Computed values

1. rhombohedral Al₂MgO₆Ti (space group R3, rhombohedral): rigid-ion Morse (force field) volume 9.4 Å³/atom
2. orthorhombic CdHf₂MgO₆ (space group Amm2, orthorhombic): HSE06+BSE refractive index at 589 nm with excitons 2.185
3. rhombohedral Cl₆NaRbSn₂ (space group R3, rhombohedral), at the lattice parameters of KNaSn₂Cl₆: PBEsol lowest optical phonon at the zone centre (negative if imaginary) 46.52 cm⁻¹, mean electronic relative permittivity 4.018, long-wavelength refractive index (mean over directions) 2.004, birefringence (extraordinary less ordinary index) -0.011
4. monoclinic AgBS₂ (space group C2/c, monoclinic), ε_biax = -1% in the (001) plane: HSE06+D3 lattice constant a 7.435 Å, lattice constant b 9.022 Å, lattice constant c 5.188 Å, density 3.893 g/cm³, mean distance to the nearest neighbour 2.034 Å, shortest distance from Ag to its first shell of neighbours 2.409 Å
5. cubic KO₃Ta, +1.2% [001]/[110] shear strain: PBEsol (remark: doubtful: two programs disagree under PBEsol) lowest optical phonon at the zone centre (negative if imaginary) 50.73 cm⁻¹
6. trigonal Ge₅Se₅SnTe (space group P3m1, trigonal): r2SCAN+SOC volume 25.2 Å³/atom
7. tetragonal CaO₄W (space group I4₁/a, tetragonal): HSE06 calculated smallest direct gap 5.827 eV
8. orthorhombic GeSi₃ (space group Pmmn, orthorhombic): MACE-MPA-0 (machine-learned potential) volume 21.1 Å³/atom
9. tetragonal Br₂Cl₄Cs₂Ge (space group I4/mmm, tetragonal): PBEsol (remark: without LO-TO splitting) highest zone-center phonon frequency 288 cm-1
10. triclinic C₂CuN₂O₂ (space group P1̄, triclinic): HISS (remark: not the ground state) largest spin moment on one atom 0.798 μB
11. orthorhombic Pb₄SnTe₅ (space group Immm, orthorhombic): HSE06 volume 34.1 Å³/atom
12. tetragonal AgCu₂I₄ (space group I4̄, tetragonal): GFN1-xTB (tight binding) bulk modulus 17 GPa
13. In4AlSb2P3 (space group Cm): r2SCAN+D3(BJ) hole mass (harmonic mean over directions) 0.157 m_e, energy of mixing from In4AlSb5 and In4AlP5 in the Imm2 structure 34.36 meV/atom
14. rhombohedral PSi (space group R3m, rhombohedral): PBEsol on HSE06 bands + SOC hole mobility at 300 K (in the basal plane) 141.0 cm²/(V s), hole mobility at 300 K (along c) 640.6 cm²/(V s), hole mobility at 300 K (along the stress) 141.0 cm²/(V s), hole mobility at 300 K (across the stress, on average) 390.8 cm²/(V s)
15. rhombohedral Al₃CuNbW (space group R3m, rhombohedral): LDA volume 13.9 Å³/atom
16. tetragonal AsGa₂InP₂ (space group I4̄m2, tetragonal), pressure: 2 GPa: LDA calculated smallest direct gap 0.678 eV